Computed values

dimerized Si(100) (2×1) precovered with one H per dimer atom and loaded with an additional 0.8 HF per nm², recoil ejection of H from the surface, PKA: H with 1 H–Si bond to the surface, depth from topmost atom: 0.01 Å, direction: outward normal, cell: 1.18 nm², temperature: 0 K / r2SCAN / length of its H-Si bond to the surface (before the kick) 1.49 Å / Bader charge of the kicked H (before the kick) -0.61 e